Computed values

## Y3NiSi3 (C2/m)
r²SCAN results
volumetric mass density: 4.79 g/cm³
formation energy ΔEcp relative to the most competing phases: -23 meV/atom
atomization energy per atom: 5.33 eV per atom
D(EF): 0.40 per eV per atom

## 1T-HfS2 (P-3m1)
r²SCAN results
electronic dielectric permittivity εel (r2SCAN meta-GGA): 7.51
lab value: electronic permittivity 5.3 (CdI2 type, in the basal plane, 298 K, infrared reflectance)

## Zr6Zn7Al13 (Cmmm), (001) surface
r²SCAN results
surface energy γ: 1.7 J/m2

## BaCsSb (Pnma, no. 62)
r2SCAN+rVV10 results
average volume per atom: 47 A^3/atom

## InClF2(1 0 0) slab (C2221, no. 20)
r²SCAN results
semilocal ionization energy: 9.66 eV
electron affinity (semilocal DFT): 6.47 eV

## Co7Ge2Si16 (R-3m, no. 166)
r²SCAN results
calculated VBM–CBM gap: 0.0 eV

## ZnRb2O2(1 1 0) slab (Ibam, no. 72)
r2SCAN+rVV10 results
surface energy γ: 0.5 J/m2

## Pd7Sc(1 1 6) slab (I4/mmm, no. 139)
r²SCAN results
work function Φ: 4.7 eV